Simulation summary

Formula	Symmetry	Case	Theory	Result
PtSc2S4	P-1	-	r²SCAN+rVV10	calculated VBM–CBM gap 0.73 eV
UTi	Pmma	(111) surface	DFT (PBEsol)	γ_surf 2.27 J m-2
Zr2Pt2GeSi	P2_1/m	-	r²SCAN+D4	shear modulus 100 GPa; Young's modulus (Y) 256 GPa
CoNi4Pt(010) surface	Cmmm	-	r2SCAN meta-GGA	γ_surf 2.34 J m-2